Q: What does r2SCAN meta-GGA give for an O atom (bonded to 1 In and 2 Ga; 3.78 Å from the defect) at interstitial H (charge +1; as a hydroxyl; nearest metals In at 2.6 Å, Ga at 2.6 Å, In at 2.8 Å, In at 3.1 Å and In at 3.1 Å) in amorphous In-Ga-Zn oxide (In:Ga:Zn = 3:2:1) (remark: not checked against measurements; a learned potential made the glass; includes a lasting rearrangement of the glass; without the cell's charged background, about 0.2 eV higher per unit of positive charge; with the core hole its sign may differ)?
A: The O 1s binding energy shift without final-state effects, relative to the O average in the defect-free film is -0.29 eV and the initial-state chemical shift of the O 1s XPS binding energy from the same atom's defect-free value is -0.17 eV.

Task: estimate the transition-state theory on rev-vdW-DF2//r2SCAN+rVV10 result for the reaction Ru(EtCp)(NC4H4) → Ru(EtCp)* + NC4H4* (Ru(EtCp)(NC4H4) = (ethylcyclopentadienyl)(pyrrolyl)ruthenium) at a full inhibitor layer of (dimethylamino)trimethylsilane (bound by SiMe3(NMe2) → SiC5H14N* + ½ H2; 1.9 per nm²), less one molecule per cell, on clean ruthenium (0001) surface (1.57 nm² cell, gas at 10 Pa) (remark: not checked against measurements; from a constrained structure, not a true saddle; the product can fall back, so it assumes a further step that takes 1 s; with estimated vibrations).
Answer: log10 of the site-normalised net rate (s⁻¹) at 150 °C, parallel reactions not considered -0.5, log10 of the site-normalised net rate (s⁻¹) at 250 °C, parallel reactions not considered -0.3 and log10 of the site-normalised net rate (s⁻¹) at 350 °C, parallel reactions not considered -0.1

Q: What does r2SCAN+rVV10 give for In-substituted perovskite SrTiO₃ (1 In_Ti + 1 H_i per 4 f.u.) (lowest arrangement found, stress-free, space group P1, pseudocubic axes a ≤ b ≤ c) (remark: this method missed its lab check; the cell is polar, so this may be a frozen ferroelectric's response; omits the quantum motion that keeps real SrTiO3 non-polar)?
A: The soft TO mode frequency for E ∥ a is 168 cm⁻¹, the b-axis soft-mode frequency is 62 cm⁻¹, the soft phonon frequency for polarization along c is 192 cm⁻¹, the soft-mode share of the a-axis lattice permittivity is 0.12, the soft-mode fraction of the ionic dielectric constant along b is 0.75 and the soft-mode share of the c-axis lattice permittivity is 0.13.

Q: What does transition-state theory on ωB97M-V//r2SCAN+rVV10 with a CCSD(T) cluster correction give for the reaction N-SiH2Cl* + N2H4 → N-SiH2(NHNH2)* + HCl (co-reactant's ligand exchange; following N-H* + SiH2Cl2 → N-SiH2Cl* + HCl; the grafted Si is bonded to one NH of the surface) on beta-Si₃N₄ (0001) surface, 6.0 NH₂/nm² + 6.0 NH/nm² (1.50 nm² cell) (remark: r2SCAN+rVV10 missed its lab check on barriers; the products lie above the transition state)?
A: The log10 k_ads→TS (k in s⁻¹) at 300 °C is 5.7 and the log10 k_ads→TS (k in s⁻¹) at 400 °C is 6.5.

In the lab, BAs (F-43m) shows a = 4.777 Å.
Q: What does r2SCAN meta-GGA give for BAs (No. 216)?
A: The a-axis length is 4.786 Å.

Task: estimate the ωB97M-V//ωB97X-D3(BJ) result for gas-phase F⁻ elimination from CH₂FCHF⁻ (a complex of weakly interacting fragments) to form CH₂FCH (parent molecule: 1,2-difluoroethyl radical) (remark: not checked against measurements; a ground state's spin is unsure).
Answer: dissociation energy at 0 K 4.02 eV

Q: What does r2SCAN+rVV10 give for the Pt(001)/P4mm-PbTiO₃(001)/Pt(001) junction in short circuit (17 cation planes thick, ending in PbO, fcc Pt strained to fit the film, abrupt single-domain model, with La in place of all the outermost cations at its top interface, polarized away from the top interface, at the interface that the polarization points toward) (remark: not checked against measurements)?
A: The 2D density of Pb(film)···Pt(electrode) close contacts is 6.6 per nm², the min. contact length (film Pb to electrode Pt) is 2.67 Å and the interatomic distance averaged over Pb(film)···Pt(electrode) contacts is 2.67 Å.

Q: What does rev-vdW-DF2 give for adsorbed CHCHCHCCCHO on Ir(211)?
A: The shortest C-Ir distance (adsorbate C, surface Ir) is 2.02 Å, the shortest O-Ir distance (adsorbate O, surface Ir) is 2.11 Å, the length of the longest C-C bond within the adsorbed species is 1.48 Å and the r(C–O) within the adsorbate is 1.27 Å.

Task: estimate the HSE06 on r2SCAN geometries result for an O atom (bonded to 2 Ga and 1 Zn; 2.84 Å from the defect) at an O vacancy holding one H (charge +1; as H on metal; the missing O was bonded to 3 Ga; nearest metals Ga at 1.7 Å, Ga at 1.9 Å, Ga at 2.0 Å, Zn at 3.5 Å and Zn at 3.5 Å) in amorphous InGaZnO_x (In/Ga/Zn molar ratio 1/3/2) (remark: such values missed their lab check; a learned potential made the glass).
Answer: ¹⁷O quadrupolar coupling constant C_Q 5.52 MHz

Q: What does optB88-vdW//rev-vdW-DF2 give for SiClF2 adsorbed on Ni/Si-terminated NiSi(010) (axes b < a < c) (remark: the same calculation in rev-vdW-DF2 missed its lab check)?
A: The formation energy ΔE_f with respect to gaseous HF, SiH₄, HCl and H₂ is -4.34 eV.

Task: estimate the DFT-LDA result for Ti-substituted Pca2₁ ZrO₂, 6.25% of cation sites ((111) film at +3% biaxial strain, one quasi-random Zr30Ti2O64 cell, single domain, axis 1 the long one and 3 along the polarization as counted from fluorite) (remark: not checked against measurements).
Answer: C11 229 GPa, C22 332 GPa, C33 352 GPa, C23 94 GPa, C13 53 GPa and C12 60 GPa

Q: What does LC-ωPBE-D3(BJ)/SMD//B3LYP-D4 give for the aqueous cleavage of the Si-N bond of Si(NH2)2F-NHSiH3 (a cluster model of silicon nitride) by two HF (3 further explicit waters, etchant at 1 mol/L, its parts already together, associative path) (remark: this method missed its lab check)?
A: The Gibbs free energy change at 25 °C from the separated reactants to transition state 4 (in which 2 H transfers occur) is -70.2 kJ/mol, the free energy of the adduct INT4 relative to the isolated reactants at 25 °C is -82.3 kJ/mol, the Gibbs energy at 25 °C of the fifth transition state, in which the silicon–nitrogen bond breaks, measured from the separate reactants is -55.8 kJ/mol and the Gibbs free energy of the product complex relative to the separated reactants at 25 °C is -141.7 kJ/mol.